Computed values

polar orthorhombic (Pca21) Hf0.5Zr0.5O2 with Be on 3.12% of the cation sites and compensating vacancies on 1.56% of the O sites, (001) film at 0% biaxial strain, one quasi-random Zr16Hf15BeO63 cell, uniform polarization reversal through the tetragonal structure
functional: HSE06 on r2SCAN+rVV10 geometries
remark: the tetragonal structure is distorted
calculated energy band gap (at the transition state): 5.52 eV

NH3 adsorbed on Ru(0001) with a precoverage of 2.9 CH2CHCH2 nm⁻², cell cross-section 1.02 nm^2
functional: RPBE//rev-vdW-DF2
remark: the same calculation in rev-vdW-DF2 missed its lab check on clean surfaces
adsorbate binding energy (negative = attractive): -0.04 eV
adsorption energy penalty vs. the clean surface (positive = weaker binding): 0.60 eV

orthorhombic HfSi2 (Cmcm), Cl on Si's site near Si on Hf's site
functional: DFT-PBEsol
remark: not checked against measurements
formation energy relative to that of off-center Cl on Hf's site: -0.23 eV

aqueous reaction Si(NH2)2F-N(SiH3)2 + H2PO4⁻ (Si–N scission, SiN_x cluster model), 3 extra explicit H2O, [etchant] = 1 M, associative pathway
functional: ωB97M-V/SMD//B3LYP-D4
remark: this method missed its lab check
electronic energy of the reactant complex relative to the isolated reactants: -39.5 kJ mol⁻¹
ΔEel(separated reactants → TS1, Si–O formation + H transfer): -39.7 kJ mol⁻¹
ΔE_elec of the first intermediate (adduct) vs. separated reactants: -96.9 kJ mol⁻¹
electronic energy change from the isolated reactants to transition state 2 (hydrogen transfer): -69.3 kJ mol⁻¹
electronic energy of the addition intermediate Int2 relative to the separated-reactant asymptote: -97.9 kJ mol⁻¹
ΔE(TS3) from separated reactants, Si–O formation with H transfer: -85.7 kJ mol⁻¹

gas-phase ligand exchange MoCp2Cl2 + Al(CH3)3 → Mo(CH3)Cp2Cl + Al(CH3)2Cl
functional: transition-state theory with Eckart tunneling on PBE0-D3(BJ)//ωB97X-D3(BJ)
remark: not checked against measurements; spin-contaminated; a far lower saddle may exist; another path may be far faster
common logarithm of the high-pressure limiting rate coefficient in cm³ molecule⁻¹ s⁻¹ at 100 °C: -19.4
common logarithm of the high-pressure limiting rate coefficient in cm³ molecule⁻¹ s⁻¹ at 200 °C: -18.6
common logarithm of the high-pressure limiting rate coefficient in cm³ molecule⁻¹ s⁻¹ at 300 °C: -18.1
common logarithm of the high-pressure limiting rate coefficient in cm³ molecule⁻¹ s⁻¹ at 400 °C: -17.7

amorphous SiO2 with 4.1 OH per nm², band of the Hf-N stretch of N bonded to two C and Hf (one mode per cell) at the reacting site after the step (O)2Hf(NEtMe)2* + H2O → (O)2Hf(NEtMe)(OH)* + HNEtMe (earlier: Hf(NEtMe)4 binds at O-H and loses NEtMe as HNEtMe, then the grafted group loses NEtMe as HNEtMe to another O-H), 1.5 nm² cell
functional: r2SCAN+rVV10
remark: one small patch, and a learned potential made the glass; the product may have lower forms; less sure, as it couples to atoms that were held
weight of the assigned motion in the band: 30 %

monoclinic Ga2O3, Mg_Ga–V_Ga complex, at Ga sites with 4 O neighbors (average 1.84 Å) and 4 O neighbors (average 1.84 Å), spin moment 2 μB in the +2 charge state and 1 μB in the +1 charge state
functional: HISS
remark: the same atoms are lower as another defect; this method missed its lab check
(+2/+1) level relative to the valence band maximum: 1.21 eV
(+2/+1) level's depth below the conduction band minimum: 4.18 eV

rutile SnO2, point defect Ag_Sn, charge 0, spin 1/2, about C2h symmetry, nucleus: Sn with 6 O at 2.02 to 2.07 Å, 3.21 Å from the atom with the most spin, mean of 2 alike
functional: DFT-HSE06
remark: the isotropic part lacks core polarization
principal ¹¹⁹Sn hyperfine coupling constant of smallest magnitude: 161 MHz
principal ¹¹⁹Sn hyperfine coupling constant of intermediate magnitude: 170 MHz
principal ¹¹⁹Sn hyperfine coupling constant of largest magnitude: 172 MHz

cubic Al (Fm-3m), random substitution of aluminum by germanium, c = 12.0/100 per lattice site
functional: DFT-PBEsol
N(EF): 0.41 states/(eV atom)

a single Hf adatom at an A step (with a square microfacet) of Pd(111)
functional: transition-state theory on r2SCAN+rVV10 with PBEsol's prefactor
remark: this method missed its lab check on barriers; the adatom is metastable, as it's lower once it enters or rearranges the surface; the slab's magnetism may be an artefact
single-path hop rate of a step-attached adatom along the step foot at 25 °C: 97 s⁻¹
single-path hop rate of a step-attached adatom along the step foot at 100 °C: 12000 s⁻¹
single-path hop rate of a step-attached adatom along the step foot at 250 °C: 3e+06 s⁻¹
single-path hop rate of a step-attached adatom along the step foot at 400 °C: 6.4e+07 s⁻¹

CuAu-I ordered InGaAs2 (P-4m2), point defect Be_Ga, ordered model with indium and gallium on alternate (001) planes (actual alloy mostly disordered), defect charge -1
functional: DFT-r2SCAN
avg. Bader charge (4 As sites, 2.3 Å from defect center): -0.93 e
avg. Bader charge (4 Ga sites, 4.1 Å from defect center): 0.68 e
avg. Bader charge (8 In sites, 4.1 Å from defect center): 0.70 e

monoclinic ZrO2, Ca_Zr–Ti_Zr complex, energetically preferred configuration in each charge state
functional: DFT-HSE06
remark: the pair may not be bound; not checked against measurements
ΔV_rel (q = -3, EF = EV): 7.0 Å³
relaxation volume of the defect with charge -3, electron chemical potential at the CBM: 8.7 Å³